Computed values

Within HSE06 on r²SCAN geometries, an O atom (bonded to 2 In and 1 Ga; 3.04 Å from the defect) at interstitial H (charge -1; as a hydroxyl; nearest metals Ga at 2.4 Å, Ga at 2.5 Å, In at 2.6 Å, Zn at 3.0 Å and In at 3.1 Å) in a-In–Ga–Zn–O with cation ratio In:Ga:Zn = 5:1:3 (remark: such values missed their lab check; a learned potential made the glass; it may ionize in a larger cell; metals trap two of the electrons, and in HSE06 such forms are almost never as stable as charge +1; includes a lasting rearrangement of the glass) is found to have a C_Q(¹⁷O) of 5.70 MHz.
an interface-adjacent O vacancy in the SiO₂/4H-SiC(112̄0) heterostructure (4.0 Å into the amorphous SiO2 from interface 2, at a site bonded to 2 Si, Fermi level at the VBM of 4H-SiC, against O2 molecules) was studied in hybrid DFT (HSE06) (remark: one site in one model; not converged with the cell's size; not checked against measurements), where its ΔEf, charge state +2 equals 4.17 eV and its ΔEf, charge state +1 equals 5.32 eV.
Within hybrid DFT (HSE06), the point defect Nᵢ in beta-silicon nitride (charge +2, spin 1/2, about Cs symmetry, nucleus: Si with 4 N at 1.67 to 1.94 Å, 2.68 Å from the atom with the most spin) is found to have a net unpaired spin inside the atomic Voronoi polyhedron of 0.035 electrons, a s-orbital spin population in the atom's PAW sphere of 0.005 electrons, a site-projected net spin of p character (PAW sphere) of 0.018 electrons and a Nd↑ − Nd↓ in the atom's PAW sphere of 0.009 electrons.
Within DFT (r2SCAN), Ce-substituted HfO₂ (monoclinic, P21/c) with a Ce cation fraction of 6.25% (εxx = εyy = +3% referred to the polar phase's (111) plane, this phase's own lowest-energy orientation, one SQS realization, Hf₃₀Ce₂O₆₄) (remark: not checked against measurements) is found to have a relative energy (polar Pca2_1 film = 0) of -46.5 meV per formula unit.
Within rev-vdW-DF2//r²SCAN+rVV10, Zr(NEtMe)4 adsorbed on α-cristobalite SiO2(101) with 2.4 OSiMe3 and 2.4 OH per nm² (intact molecule, surface coverage 0.61 nm^-2) (remark: not checked against measurements; one of several forms of this termination) is found to have an adsorption energy (negative if bound) of -0.77 eV.
Within ωB97M-V without VV10//ωB97X-D3(BJ), gaseous CrO2HEt (name: ethylhydridodioxochromium) (remark: not checked against measurements) is found to have an average static electronic dipole polarizability of 9.76 Å^3.
Within ωB97X-D3(BJ), gaseous RuH(PF3)2⁻ (singlet, anion of: hydridobis(trifluorophosphine)ruthenium) is found to have a stockholder (Hirshfeld) charge on Ru of -0.07 e, a stockholder (Hirshfeld) charge on H of -0.10 e and a Hirshfeld charge on each trifluorophosphine ligand of -0.41 e.
Within HSE06//r²SCAN+rVV10, the reaction O(surface) + 2 HCl(g) → 2 Cl(surface) + H2O(g) on initially bare (110)-oriented rutile SnO₂ after replacement of 0.8 × 10¹⁴ O atoms/cm² with 2 Cl per atom removed (in-plane supercell area: 1.29 nm2) (remark: not checked against measurements; sensitive to the slab's thickness) is found to have a mean reaction energy between zero coverage and this coverage of -2.02 eV.
Within harmonic transition-state theory on RPBE//rev-vdW-DF2, the reaction SiH2Br* → SiHBr* + H* on Si-terminated ZrSi2(021) (axes c < a < b) is found to have a log10 k_fwd (s⁻¹) at 200 °C of 7.6, a log10 k_fwd (s⁻¹) at 300 °C of 8.5, a log10 k_fwd (s⁻¹) at 400 °C of 9.2 and a log10 of the reverse rate constant in s⁻¹ at 300 °C, per site at unit coverages of 5.3.
The point defect Cd(C) in 4H-silicon carbide (site 2b, first coordination shell 4 × Si, average site–Si distance 1.88 Å) was studied in hybrid DFT (HSE06) (remark: a charge may not be stable; the host's gap may be too narrow), where its (-1/-2) defect level above the top of the valence band equals 3.02 eV and its (-1/-2) defect level below the bottom of the conduction band equals 0.12 eV.
An O atom (bonded to 3 In; to 3 In and 1 Zn without the defect; 2.07 Å from the defect) at an O vacancy (charge +2; the missing O was bonded to 4 In; nearest metals In at 2.4 Å, In at 2.4 Å, In at 2.5 Å, In at 2.7 Å and Zn at 3.0 Å) in In-Zn-O in the amorphous phase (In:Zn at. ratio 1:2) was studied in HSE06 on r²SCAN geometries (remark: such values missed their lab check; a learned potential made the glass; the structure isn't a minimum in HSE06), where its C_Q(¹⁷O) equals 4.25 MHz.
The reaction Ru(EtCp)2 → C14H17Ru* + H* (by C-H scission, on the surface's metal atoms; Ru(EtCp)2 = bis(ethylcyclopentadienyl)ruthenium) at a full inhibitor layer of hexanethiol (bound by HexSH → C6H13S* + ½ H2; 5.6 per nm²) on pristine (100) surface of TiN (1.78 nm² periodic slab model) was studied in r²SCAN+rVV10 (remark: not checked against measurements; from a constrained structure, not a true saddle; its electronic state is in doubt), where its activation barrier from the adsorbed state equals 7.02 eV.
PH₃/Si(111):CH₃, with each top-layer Si bonded to a single CH₃ (intact molecule, surface coverage 0.87 nm^-2) was studied in ωB97M-V//r²SCAN+rVV10 (remark: not checked against measurements), where its adsorption energy (negative if bound) equals -0.16 eV.
Within scalar-relativistic PBE0, an isolated pair of neutral C and La atoms (lowest electronic state found, head-on collision, by centre-of-mass energy) (remark: not checked against measurements) is found to have a r_min at 1 eV of 1.433 Å, a r_min at 3 eV of 1.386 Å, a r_min at 10 eV of 1.275 Å, a r_min at 30 eV of 1.114 Å, a r_min at 100 eV of 0.883 Å and a r_min at 300 eV of 0.651 Å.
Within rev-vdW-DF2, an ordered monolayer of the thiol C18H38S (R-SH → RS* + ½ H2, R = octadecyl) on bare Cu(111) (3.64 molecules per nm², 1 per cell) (remark: not checked against measurements; without the metal adatoms that real thiolates bind) is found to have an average reaction energy per adsorbate (uncoated surface and gas as reference, negative = favourable) of -2.58 eV and a reaction energy per unit area relative to the uncoated surface and gas-phase molecules (negative = favorable) of -9.4 eV/nm².
a rearranged form of fluorinated monoclinic HfO2(-111), with F, after replacing 3.1 O per nm² by 2 F each (1.31 nm² cell) was studied in r²SCAN+rVV10 (remark: a rebuilt layer, which a real surface needn't reach), where its mean Bader charge of added F bonded to 2 Hf equals -0.74 e and its mean length of the F-Hf bonds formed by added F with Hf coordination number 2 equals 2.088 Å.
The model's 21 O atoms bonded to two Si in the amorphous SiO2 on the channel's upper face in a stack of HfO₂/SiO₂/(110) Si heterostructure was studied in PBEsol on HSE06 geometries (remark: atoms' shifts narrowly missed their lab check; one small model of the interface), where its average initial-state O 1s XPS shift from the mean binding energy inside the amorphous SiO₂ on the top side of the channel equals -0.01 eV, its lowest initial-state O 1s binding energy relative to its average within the amorphous SiO₂ film on the top face of the channel equals -0.43 eV and its highest initial-state ΔEB(O 1s) relative to the mean EB inside the amorphous SiO₂ layer on the upper side of the channel equals 0.44 eV.
Within DFT (PBEsol), polar orthorhombic (Pca21) ZrO2 with Si on 12.5% of the cation sites, with the dopants filling adjacent cation planes in turn, normal to the polar phase's a axis (stress-free, Zr28Si4O64 cell) is found to have an average low-frequency dielectric constant at constant strain of 28.5, a clamped static relative permittivity along a (long axis) of 21.4, a clamped static relative permittivity along b of 29.3 and an ε33^S (static, polar axis c) of 35.0.
F-doped In₂O₃ (Ia-3, 4.17% of O sites substituted, 1.9×10²¹ cm⁻³) (neutral dopants in a periodic supercell, undoped r2SCAN lattice parameters) was studied in DFT (r2SCAN) (remark: the same calculation in HSE06 missed its lab check), where its SOC-induced change in the optical effective mass (undoped host, rigid-band approximation, same electron concentration) equals 0.0 %.
Within DFT (r2SCAN), an unsupported (100) film with a thickness of 1.37 nm, made of zirconium mononitride (ZrN) in Fm3̄m, #225 (6 ML thick) is found to have an electronic density of states at the Fermi energy, N(EF) of 0.266 states/(eV atom).
Within LAK on r²SCAN geometries, an H atom (neighbours Ga at 1.61 Å (which has 3 O), Zn at 2.19 Å (4 O); nearest O at 2.76 and 2.78 Å) at an O vacancy holding two H (charge +2; as one H on metal and a hydroxyl; the missing O was bonded to 2 In, 1 Ga and 1 Zn; nearest metals Ga at 1.9 Å, Zn at 2.4 Å, In at 2.7 Å, In at 3.0 Å and In at 3.7 Å) in a-In–Ga–Zn–O with cation ratio In:Ga:Zn = 3:2:1 (remark: such values missed their lab check, which had only other elements; a learned potential made the glass) is found to have a ²H quadrupole coupling C_Q (eQV_zz/h) of 0.069 MHz and a quadrupole asymmetry parameter η of 0.09.
Within CCSD(T)//ωB97X-D3(BJ), the gas-phase dissociation Te(OH)(OMe) → Te(OMe) + OH (remark: not checked against measurements) is found to have a D_0 of 2.91 eV.
A Si atom (in Cl5Si2; bonded to 3 Cl and Si) of reacted Si2Cl6 (split into Cl5H2NSi2 (with NH2 from the slab, with no bond to the surface) and Cl (on Al)) on (3NH₂ + NH₃)/AlN(0001) with one adsorbate on each top-layer Al (coverage = 1.00/nm2) was studied in PBEsol ΔSCF on r²SCAN+rVV10 geometries (remark: its lab check passed, but had no case like this; the slab has an unscreened polarization field; the slab's own field lowers the top's lines by roughly 0.55 eV against the substrate's; other products may be lower), where its Si 2p3/2 core-electron binding energy (CEBE) from the adsorbate-free substrate's vacuum level on a scale anchored to one measured line equals 107.15 eV.
C solute at the Σ9 (221)[11̄0] STGB in bcc Mo (interstitial occupancy, solute areal density of 3.36×10¹⁴ cm⁻²) was studied in PBEsol + Landauer transport (remark: the same calculation in r2SCAN missed its lab check on pure metals' clean boundaries; may not be converged), where its solute-induced increase in specific grain boundary resistance equals 0.078 fΩ m², its area-normalized resistance equals 0.924 fΩ m², its average probability of electron reflection equals 53.4 % and its conductance per area from the Landauer formula equals 0.5772 ×10¹⁵ S/m².
Within DFT (r2SCAN), an isolated [0001] nanowire with a diameter of 1.22 nm, made of ruthenium metal (Ru) in P6₃/mmc, #194 (37 atoms per unit cell) (remark: magnetic here, unlike the bulk, perhaps spuriously; functionals differ widely on its moments) is found to have an electronic density of states at the Fermi energy, N(EF) of 1.12 states/(eV atom).
Within DFT (r2SCAN), a Hf atom (bonded to 6 O at 2.00 to 2.23 Å; 3.0 Å into the monoclinic HfO2(010) from the electrode's outer plane) in a stack of monoclinic HfO2(010) between Pt(111) electrodes (remark: one small model of the interface) is found to have a ground-state net Bader charge on the hafnium atom of 2.68 e and an electron gain Δn at the core-hole site (bands within ~1 eV of EF) of 0.15.
V_O–2H complex near the interface of a-HfO₂ on a-In₂O₃ (within non-crystalline HfO₂, 1.0 Å from interface no. 1) was studied in DFT (r2SCAN) (remark: one site in one model; a lower structure may be missing; the passivant doesn't stay bonded at the defect; not checked against measurements), where its passivation reaction energy referenced to H₂ molecules, with the Fermi level at mid-gap of amorphous In₂O₃ (negative = exothermic) equals -2.94 eV.
the product complex of the gas-phase silylation Mo(CH2CHCH2)Cp(CO)2 + Si2H6 → Mo(SiH3)Cp(CO)2 + SiH3CH2CHCH2 (spin multiplicity 1) was studied in ωB97X-D3(BJ), where its Si–C distance (bond formed in the reaction) equals 1.88 Å and its Mayer bond order (MBO) of the Si–C bond created during the reaction equals 1.05.
A Ga atom (bonded to 5 O at 1.85 to 2.07 Å) in amorphous In-Ga oxide (In:Ga = 3:1) (defect-free, quenched sample 1) was studied in DFT (r2SCAN) (remark: such values missed their lab check; a learned potential made the glass), where its C_Q(⁷¹Ga) equals -16.5 MHz and its quadrupole asymmetry parameter η equals 0.85.
Within r²SCAN+rVV10, one Cr atom on free-standing graphene with a divacancy whose 4 rim atoms are alternately substituted by N and O (where the atom settles on the sheet) (remark: this method missed its lab check) is found to have an absolute out-of-plane displacement from the sheet mid-plane of 0.01 Å.
Within optB88-vdW//rev-vdW-DF2, the reaction Al(dmap)(CH3)2* → Al(CH3)2* + dmap* on Al/Ni-terminated NiAl(110) (dmap: 1-dimethylamino-2-propoxide) (remark: the same calculation in rev-vdW-DF2 missed its lab check; DFT didn't follow the whole path) is found to have an intrinsic activation energy of the surface step, from the adsorbed reactant of 1.33 eV and a transition-state level on the energy profile, with the gas-phase reactant as zero of -0.24 eV.
The reaction [C2H5O]* + Mo(NtBu)2(NMe2)2 → NMe2* + [C2H5O]Mo(NtBu)2(NMe2) (Mo(NtBu)2(NMe2)2 = bis(tert-butylimido)bis(dimethylamido)molybdenum) at a full inhibitor layer of ethanol (bound by EtOH + OH* → C2H5O* + H2O; 5.4 per nm²) on amorphous Al2O3 with 7.2 OH per nm² (1.11 nm² cell, gas at 10 Pa) was studied in transition-state theory on ωB97M-V//r²SCAN+rVV10 (remark: not checked against measurements; crowded by its periodic images; from a constrained structure, not a true saddle; in the adsorbed product the ligand only bridges to the surface; one patch of a glass that a learned potential made; the constraint may raise the top; the products lie above the transition state; the slab has a lower form; with estimated vibrations), where its log10(net TOF / s⁻¹) at 150 °C, without competing reactions equals -16.2, its log10(net TOF / s⁻¹) at 250 °C, without competing reactions equals -14.2 and its log10(net TOF / s⁻¹) at 350 °C, without competing reactions equals -12.8.